1. elementary step AlH(CH3)2* + TiCl4* → AlH(CH3)2Cl* + TiCl3* on Al-terminated Al3Ti(110): optB88-vdW//rev-vdW-DF2 (remark: this method puts whole depositions too far uphill) reaction energy (each species adsorbed separately) 0.29 eV
2. gaseous ScF: PBE0-D3(BJ) (remark: a ground state's spin is unsure) dipole moment 2.35 D, HOMO energy -4.93 eV, calculated HOMO-LUMO gap 2.93 eV, zero-point energy 4.2 kJ/mol, standard entropy at 298 K 222 J/(mol K), harmonic wavenumber of the strongest infrared band 703 cm-1
3. ferroelectric orthorhombic HfO2, H_i-C_O, charge -1, at a 4-fold site of O, C1 symmetry, local vibrational mode: the highest of 3, mainly a stretch of C-H: PBEsol at r²SCAN's lattice harmonic wavenumber 2813 cm-1
4. dried amorphous SiO2 surface with strained, exposed Si and a free OH density of 1.4 nm⁻², Hf atom (in Cl3Hf; bonded to 3 Cl, and to O of the surface) of reacted HfCl4 (split into Cl3Hf (on O) and Cl (on Si)), coverage 0.69 per nm²: HSE06 ΔSCF on r²SCAN+rVV10 geometries (remark: not checked against measurements; one small patch, and a learned potential made the glass; the surface is metastable, as it has a lower form; other products may be lower; less sure for a transition metal in a compound) core-level Hf 4f7/2 binding-energy shift (relative to Hf bonded to 4 Cl in gaseous HfCl4) -0.87 eV
5. amorphous ternary oxide containing gallium and zinc in a mole ratio of 1 to 5, H atom (neighbours Zn at 1.81 Å (which has 3 O), Zn at 1.83 Å (2 O), Zn at 1.84 Å (3 O); nearest O at 2.83 and 2.91 Å) at an O vacancy holding one H (charge -1; as H on metal; the missing O was bonded to 4 Zn; nearest metals Zn at 1.8 Å, Zn at 1.8 Å, Zn at 2.2 Å, Zn at 2.7 Å and Zn at 3.3 Å): HSE06 on r²SCAN geometries (remark: such values missed their lab check, which had only other elements; a learned potential made the glass; metals trap two of the electrons, and in HSE06 such forms are almost never as stable as charge +1) quadrupole coupling C_Q of ²H -0.041 MHz, field-gradient asymmetry η 0.13
6. reaction AlH3(N(CH3)3)* → AlH3* + N(CH3)3* on Al-terminated θ-CuAl2(001) precovered with 21.9 Cu per nm², 1.46 nm² cell: RPBE//rev-vdW-DF2 (remark: the surface itself rearranges; the layer rearranges into a lower form than its reference; an adsorbed state may be short-lived; it may split as it lands; the layer has a lower arrangement that the search missed; the barrier may be far too high, as the path may not begin at the reactant's lowest pose; counts from the reactant's rearranged layer; the top may be too high, as its layer is in a higher form than the reactant's; the layer is metastable) activation barrier from the adsorbed reactant 1.67 eV
7. electron-attachment-induced cleavage of vapor-phase Rh(O)H2 into neutral Rh(O)H and the atomic hydrogen anion: B2GP-PLYP-D3(BJ)//ωB97X-D3(BJ) (remark: not checked against measurements) thermochemical threshold energy at 0 K 1.62 eV
8. the aqueous cleavage of the Ge-Ge bond of Ge(SiH3)2(OH)-GeH3 (a cluster model of SiGe) by F⁻, 3 further explicit waters, etchant at 1 mol/L, direct path with no adduct: PBE0-D3(BJ)/SMD//B3LYP-D4 (remark: this method missed its lab check; no saddle was found, so a constrained structure stands in for it) Gibbs energy of the first transition state relative to the separated reactants (Ge-F forms and Ge-Ge breaks, 25 °C) 127.8 kJ/mol
9. 4H-SiC (P63mc, No. 186), Vac_Si, on the quasi-cubic site of Si, net spin 3 μB at charge -1 and 2 μB at charge -2, in a metastable form at charge -1: HISS (remark: such values missed their lab check) vertical emission energy if radiative (electron capture at charge -1) 0.51 eV, vertical photoionization energy (electron release from charge -2) 1.35 eV, vertical emission energy if radiative (hole capture at charge -2) 2.33 eV, vertical photoionization energy (hole release from charge -1) 3.17 eV
10. the reaction CH3N(CH)CH2CN(CH2)CH3* → CH3N(CH)CH2CN(CH)CH3* + H* on Co(0001): harmonic transition-state theory on RPBE//rev-vdW-DF2 (remark: the program warned about an electronic state) log10 of the forward rate constant in s⁻¹ (200 °C) 9.0, log10 of the forward rate constant in s⁻¹ (300 °C) 9.7, log10 of the forward rate constant in s⁻¹ (400 °C) 10.2, log10 of the backward rate constant in s⁻¹ (300 °C, per site at unit coverages) 7.9
11. 2H-WSe2 (P63/mmc), Sn on W's site: DD-RSH-CAM (remark: a charge may not be stable) highest stable charge 1 e
12. electron-attachment-induced cleavage of vapor-phase POF3 into neutral PF3 and the atomic oxygen anion: ωB97M-V//ωB97X-D3(BJ) (remark: not checked against measurements) thermochemical threshold energy at 0 K 3.97 eV
13. amorphous phase of In-Ga-Zn-O with 5:1:3 cation stoichiometry, Zn atom (bonded to 3 O and 1 H; to 4 O without the defect; 1.65 Å from the defect) at an O vacancy holding one H (charge -1; as H on metal; the missing O was bonded to 1 Ga and 2 Zn; nearest metals Zn at 2.0 Å, Zn at 2.0 Å, Ga at 2.1 Å, In at 2.6 Å and Ga at 3.3 Å): HSE06 on r²SCAN geometries (remark: such values missed their lab check; a learned potential made the glass; metals trap two of the electrons, and in HSE06 such forms are almost never as stable as charge +1) quadrupole coupling C_Q of ⁶⁷Zn 19.6 MHz
14. aluminum on the iridium sublattice at the asymmetric Σ75 boundary between (3 -4 0) and (2 -11 10) grains of CsCl-type IrAl misoriented by 52.2°, lowest arrangement found, 2.98 antisite atoms per nm²: LAK + Landauer transport (remark: the same calculation in r2SCAN missed its lab check on pure metals' clean boundaries; includes any change in the boundary's own structure; a lower structure may exist; may not be converged) specific resistance added to the clean boundary's 0.080 fΩ m²
15. aqueous cleavage of the Si-O bond of SiF3-OH by OH⁻, 3 further explicit waters, etchant at 1 mol/L, associative path: DLPNO-CCSD(T)/CBS//B3LYP-D4 plus ωB97M-V/SMD solvation (remark: this method missed its lab check) Gibbs energy of the third intermediate relative to the separated reactants (adduct, 25 °C) -31.4 kJ/mol, Gibbs energy of the fourth transition state relative to the separated reactants (Si-O breaks, 25 °C) -32.7 kJ/mol, Gibbs energy of the product complex relative to the separated reactants (25 °C) -72.4 kJ/mol
16. ZrBr (R-3m, No. 166): r²SCAN+rVV10//rev-vdW-DF2 (remark: not checked against measurements; its phonons are doubtful) harmonic enthalpy of formation at 298 K (from solid Zr and Br2 gas at 1 bar) -1.335 eV/atom
17. amorphous phase of In-Ga-Zn-O with 1:1:2 cation stoichiometry, O atom (bonded to 1 In, 1 Ga and 1 Zn; 2.42 Å from the defect) at an O vacancy (charge +2; the missing O was bonded to 1 In, 1 Ga and 2 Zn; nearest metals Zn at 2.4 Å, In at 2.5 Å, Zn at 2.7 Å, Zn at 2.9 Å and Ga at 3.0 Å): LAK on r²SCAN geometries (remark: such values missed their lab check; a learned potential made the glass; includes a lasting rearrangement of the glass) quadrupole coupling C_Q of ¹⁷O 4.65 MHz
18. Y-substituted wurtzite Al0.67Sc0.33N (8.33% cation-site substitution), (0001) film at 0% biaxial strain, one quasi-random Al28Sc16Y4N48 cell: DFT (LDA) (remark: not checked against measurements) longitudinal sound speed along c at open circuit 8.08 km/s
19. reactant complex of the gas-phase reaction HfCpCl3 + Si(OH)(OSiH3)3 → Hf(OSi(OSiH3)3)CpCl2 + HCl, singlet; second reactant: a molecular model of a lone silanol; surface modeled: silica: PW6B95-D3(BJ)//ωB97X-D3(BJ) (remark: not checked against measurements) enthalpy at 298 K relative to the separated reactants -68.0 kJ/mol
20. hydroxylated bixbyite In2O3(111), with 3.4 bridging OH per nm², reaction O-H* + O-GaMe2* → (O)2GaMe* + CH4 (later ligand exchange; following O-H* + GaMe3 → O-GaMe2* + CH4; the grafted Ga is bonded to one O and one OH of the surface), 1.78 nm² cell: r²SCAN+rVV10 (remark: not checked against measurements) reaction energy (to the separated products, at the best site found) 0.73 eV
21. a-BN with sp² hybridization, reaction B-N + H2 → B-H + H-N of one molecule with one B-N bond, at one 1.46 Å bond picked as typical, with the attacked B bonded to 3 N, and the leaving N to 3 B at angles of 119° and 129° to the bond: r²SCAN+rVV10 (remark: barely checked against measurements; the glass is a bond-switching model; probably about 0.2 eV too low, to judge by coupled cluster on molecules; the attacked bond doesn't fully break) transition-state energy (relative to the free gas and the empty glass) 1.92 eV, activation barrier (from the molecule's lowest state beside the bond) 2.08 eV
22. bare Ir(111), surface Ir atom (bonded to H and 9 Ir; level with the adsorbate-free surface's top heavy atom; one of 2 alike) beside reacted Si2H6 (split into H2Si2 (on Ir) and 4 × H (on Ir)), coverage 0.98 per nm²: r²SCAN on r²SCAN+rVV10 geometries (remark: other products may be lower) Bader charge of Ir (ground state) -0.02 e, Bader charge of Ir (with the core hole, counting its charge) -0.17 e
23. bare, unpassivated (10-10) AlN, surface Al atom (bonded to 3 N, and to O of the adsorbate; 0.1 Å above the adsorbate-free surface's top heavy atom) beside the adsorbed product of the step MoO2Cl2 → MoO2Cl* + Cl*, coverage 1.08 per nm²: PBEsol ΔSCF on r²SCAN+rVV10 geometries (remark: its lab check passed, but had no case like this; its calibration, in a metal, may not carry over; the product may have lower forms) core-level Al 2p3/2 binding energy (from the vacuum level of the adsorbate-free surface, calibrated to one measured line) 78.25 eV
24. Cu5Zn8 (I-43m, No. 217): optB88-vdW//rev-vdW-DF2 (remark: not checked against measurements) harmonic free energy of formation at 200 °C -0.088 eV/atom, harmonic free energy of formation at 300 °C -0.087 eV/atom, harmonic free energy of formation at 400 °C -0.085 eV/atom
25. AlH2[MeC(NMe)2] on the Ni(111) surface, Me-amd: N,N'-dimethylacetamidinate: rev-vdW-DF2 (remark: some starts fell apart, so it may be short-lived) shortest bond from adsorbate Al to surface Ni 2.22 Å, shortest bond from adsorbate N to surface Ni 2.00 Å, shortest bond from adsorbate H to surface Ni 1.56 Å, longest C-N bond length within the adsorbate 1.47 Å, C-C bond length within the adsorbate 1.52 Å, Al-N bond length within the adsorbate 1.85 Å
26. amorphous ternary oxide containing indium and zinc in a mole ratio of 1 to 1, O atom (bonded to 4 In; 3.12 Å from the defect) at an O vacancy holding two H (charge +2; as one H on metal and a hydroxyl; the missing O was bonded to 4 In; nearest metals In at 2.0 Å, In at 2.1 Å, In at 2.4 Å, In at 2.6 Å and In at 3.5 Å): LAK on r²SCAN geometries (remark: such values missed their lab check; a learned potential made the glass) quadrupole coupling C_Q of ¹⁷O 1.34 MHz
27. MoP (P-6m2, No. 187), freestanding (0001) thin film (t = 2.39 nm), 15 atomic layers, both faces Mo-terminated, 300 K, current along [1-100]: PBEsol on rescaled r²SCAN geometries (remark: not checked against measurements) ballistic conductance per width (Fermi level shifted by -0.2 eV) 19.4 G₀/nm, ballistic conductance per width (Fermi level shifted by -0.1 eV) 19.6 G₀/nm, ballistic conductance per width (Fermi level shifted by +0.1 eV) 18.3 G₀/nm, ballistic conductance per width (Fermi level shifted by +0.2 eV) 17.3 G₀/nm
28. bare Si(100), with buckled dimers (p(2×2)), Pt atom (bonded to 4 C, and to Si of the surface) of intact adsorbed Pt(MeCp)Me3, coverage 0.85 per nm²: r²SCAN ΔSCF on r²SCAN+rVV10 geometries (remark: not checked against measurements; partly dissociated, with a bond stretched by over 18%; at best metastable, as a reacted form is lower; less sure, as electrons probably drifted into a level that the hole pulls down; less sure for a transition metal in a compound) core-level Pt 4f7/2 binding-energy shift (relative to Pt bonded to 8 C in gaseous Pt(MeCp)Me3) -0.43 eV, final-state (screening) part of the Pt 4f7/2 shift (relative to Pt bonded to 8 C in gaseous Pt(MeCp)Me3) -1.74 eV
29. gaseous CoCl(NH2), name: amidochlorocobalt: r²SCAN-D4//ωB97X-D3(BJ) (remark: not checked against measurements) anion vertical detachment energy 1.94 eV
30. RuSi (Pm-3m, No. 221), in tension along [100], other stresses relaxed: DFT (r2SCAN) true tensile stress (at 1% tensile strain) 4.64 GPa, true tensile stress (at 2.5% tensile strain) 11.0 GPa, true tensile stress (at 5% tensile strain) 20.5 GPa, true tensile stress (at 7.5% tensile strain) 26.7 GPa
31. intermediate of the gas-phase abstraction Ta(CH3)3Cl2 + SiH3 → Ta(CH3)3Cl + SiH3Cl, doublet, with both the old and the new bonds: ωB97X-D3(BJ) Ta-Cl distance (bond that the reaction breaks) 2.54 Å, Ta-Cl Mayer bond order (bond that the reaction breaks) 0.57, Si-Cl distance (bond that the reaction forms) 2.33 Å, Si-Cl Mayer bond order (bond that the reaction forms) 0.61
32. chlorine incorporated in place of oxygen in an amorphous In-Zn-O network (In-to-Zn ratio of 1 to 3), at an O site originally bonded to In at 2.08 Å, In at 2.11 Å, Zn at 2.15 Å, In at 2.35 Å: HISS (remark: a learned potential made the glass; not checked against measurements; one site in one model; in a larger cell the conduction band may take its electrons) transition level below conduction band (+1/-1) -1.39 eV